According to PBEsol + Landauer transport, the Σ27 (552)[1-10] symmetric tilt grain boundary in fcc Cu (remark: the same calculation in r2SCAN missed its lab check) has an area-normalized resistance of 0.238 fΩ m², a mean electron reflectance of 21.5 % and a Landauer G/A of 0.9034 ×10¹⁵ S/m².

At the transition-state theory on r²SCAN+rVV10 level, (1-ethyl-1,4-cyclohexadiene)(ethylbenzene)ruthenium adsorbed on a full inhibitor layer of (dimethylamino)trimethylsilane (bound by SiMe3(NMe2) + H* → SiC3H9* + C2H7N; 2.8 per nm²) on a-SiO₂ with an OH site density of 4.1 sites/nm² (1.45 nm² surface unit cell) (remark: not checked against measurements; crowded by its periodic images; one patch of a glass that a learned potential made; the slab has a lower form; with estimated vibrations) shows a log10 of the molecular desorption rate constant in s⁻¹ at 150 °C of 12.9.

According to r2SCAN, Al on In's site next to C on O's site in bixbyite In2O3 (space group Ia-3) (charge +4, C1 symmetry, local vibrational mode: the 5th highest of 7 found about its light atoms, mainly a stretch of O-Al) (remark: its lab check passed, but had no case like this; further local modes may be missing) has a ¹²C→¹³C isotope shift of the harmonic frequency for the defect's C atom of -1.2 1/cm and a Δω_harm (¹⁶O → ¹⁸O at an O site 1.75 Å from the defect Al) of -27.7 1/cm.

At the rev-vdW-DF2 level, CNC(CH3)NC adsorbed on Co(0001) (remark: this method missed its lab check) shows a formation energy relative to CH₄(g), NH₃(g) and H₂(g) of 5.16 eV.